Compound & Symmetry & Case & Theory & Work function Φ [eV] \\
\hline
PtB & P-3m1 & (10-10) surface, 10.6 Å film & r2SCAN & 5.4 \\